First-principles data

MnP2 (Pnnm) by r2SCAN → ⟨V_Bader⟩(Mn) 9.7 Å^3, ⟨V_Bader⟩(P) 15.5 Å^3
orthorhombic Sr₆Mg₂In (Fmmm, No. 69) by r2SCAN → ⟨V_Bader⟩(Sr) 32.0 Å^3, ⟨V_Bader⟩(Mg) 62.2 Å^3, ⟨V_Bader⟩(In) 64.8 Å^3
orthorhombic La₂RhPtSi₄ (Amm2, No. 38) by r2SCAN → ⟨V_Bader⟩(La) 21.0 Å^3, ⟨V_Bader⟩(Rh) 18.9 Å^3, ⟨V_Bader⟩(Pt) 22.1 Å^3, ⟨V_Bader⟩(Si) 17.6 Å^3
orthorhombic BaSrSn₂ (Pmc2₁, No. 26) by r2SCAN → ⟨V_Bader⟩(Ba) 31.8 Å^3, ⟨V_Bader⟩(Sr) 24.0 Å^3, ⟨V_Bader⟩(Sn) 46.7 Å^3